Calculated properties

MACE-MPA-0 (machine-learned potential) predicts that As substituting for Te (AsTe) (site 3 of 8) in ordered Mg$_{0.125}$Cd$_{0.875}$Te (space group Cm, #8) (substitution level 1/24) has a substitution energy of 0.84 eV.

rev-vdW-DF2 predicts that Si substituting for Sb (SiSb) in BaRh$_{2}$Sb (space group R$\bar{3}$m, #166) (substitution level 1/8) (remark: doubtful: it includes the strain energy of another functional's geometry) has a substitution energy of -0.49 eV.

optB86b-vdW gives Pd substituting for Al (PdAl) (next to 8 Al and 4 Ti) in HfGa2-type TiAl$_{2}$ (substitution level 1/16) (remark: doubtful: it includes the strain energy of another functional's geometry) a substitution energy of -0.77 eV.

PET-OMat-S (machine-learned potential) predicts that Cu substituting for Co in inverse Heusler Mn2CoGe (space group F-43m) (1 in 8) has a substitution energy of 1.09 eV.

BLYP gives Mn substituting for Si (MnSi) in disilicon dinitride oxide (space group Cmc2$_{1}$, #36) (substitution level 1/16) (remark: doubtful: it includes the strain energy of another functional's geometry) a substitution energy of 3.50 eV.

LAK predicts that Ga substituting for Ge (GaGe) (site 1 of 3) in ordered Ge$_{0.6}$Si$_{0.4}$ (space group C2/c, #15) (substitution level 1/18) (remark: doubtful: it includes the strain energy of another functional's geometry) has a substitution energy of 0.49 eV.

MS-PBEl predicts that Mn substituting for Ti (MnTi) in Tl$_{2}$InTiCl$_{6}$ (space group R$\bar{3}$, #148) (substitution level 1/4) (remark: doubtful: it includes the strain energy of another functional's geometry) has a substitution energy of 0.95 eV.

GGA-PBEsol predicts that Se substituting for Te (SeTe) (next to 1 Ag and 2 In) in AgIn$_{5}$Te$_{8}$ (space group P$\bar{4}$2m, #111) (substitution level 1/16) has a substitution energy of -0.27 eV.

GGA-PBEsol predicts that Y substituting for Zr (YZr) in a sheet of ZrPtSSe$_{3}$ (substitution level 1/6) has a substitution energy of 0.32 eV.

vdW-DF-C09 gives Pd substituting for Co in LaCoAl (space group Pbcm) (1 in 8) (remark: doubtful: it includes the strain energy of another functional's geometry) a substitution energy of -1.20 eV.

GGA-PBEsol predicts that O substituting for P (OP) (site 2 of 4) in In$_{4}$GaP$_{4}$Sb (space group Cm, #8) (substitution level 1/12) has a substitution energy of -0.92 eV.

r2SCAN+rVV10 gives Mo substituting for Hf (MoHf) in Hf$_{2}$NbPd$_{9}$ (space group P4/mmm, #123) (substitution level 1/4) a substitution energy of 3.19 eV.

r²SCAN gives Ta substituting for Mo (TaMo) in Al$_{2}$MoO$_{6}$ (space group P4$_{2}$/mnm, #136) (substitution level 1/4) a substitution energy of -1.89 eV.

GGA-PBEsol predicts that Pt substituting for Pd (PtPd) in PdCu$_{2}$Sn$_{2}$ (space group P$\bar{6}$m2, #187) (substitution level 1/6) has a substitution energy of 0.12 eV.

GGA-PBEsol gives Bi substituting for V in LuVO4 (space group C2/c) (1 in 4) (remark: doubtful: it relaxed to a cell whose proportions differ from the given one's by over 8%) a substitution energy of 6.39 eV.

r2SCAN+D3(BJ)-ATM gives Lu substituting for Sr in tetragonal SrHfO3 (space group I4/mcm) (1 in 6) (remark: doubtful: the cell's symmetry or starting geometry may have kept it from a lower structure) a substitution energy of 2.65 eV.

r2SCAN+rVV10 predicts that Cl substituting for Se (site 2 of 3) in Pb3SnSSe3 (space group Pmm2) (1 in 12) (remark: doubtful: the cells may differ in a second way, such as a distortion that only some of them made, so their differences needn't come from the stated change) has a substitution energy of -0.44 eV.

DFT-LDA gives P substituting for C (PC) (site 4 of 6) in Sn$_{3}$Si$_{5}$C$_{6}$Ge$_{2}$ (space group P1, #1) (substitution level 1/12) (remark: doubtful: it includes the strain energy of another functional's geometry) a substitution energy of 0.41 eV.

HSE predicts that Pt substituting for Pd (PtPd) (11-fold site) in Pd$_{5}$AuAs (space group P4/mmm, #123) (substitution level 1/20) has a substitution energy of 0.24 eV.

r²SCAN predicts that In substituting for Zn (InZn) in Zn$_{2}$WO$_{4}$ (space group C2/c, #15) (substitution level 1/8) has a substitution energy of 0.63 eV.

PET-OMat-S (machine-learned potential) predicts that Mn substituting for vanadium (Mn$_{\mathrm{V}}$) in Ti$_{4}$VGe$_{3}$ (space group C2/c, #15) (substitution level 1/4) has a substitution energy of 0.28 eV.

DFT-LDA predicts that Re substituting for Pd (RePd) in L12 Pd$_{3}$Sn (substitution level 1/24) (remark: doubtful: it includes the strain energy of another functional's geometry) has a substitution energy of 2.89 eV.

GGA-PBEsol predicts that In substituting for Sr (InSr) in tetragonal strontium titanate (substitution level 1/8) (remark: doubtful: the cell's symmetry or starting geometry may have kept it from a lower structure) has a substitution energy of 5.83 eV.

GGA-PBEsol gives As substituting for N (AsN) in La$_{2}$PtN$_{2}$ (space group I4/mmm, #139) (substitution level 1/10) a substitution energy of 1.82 eV.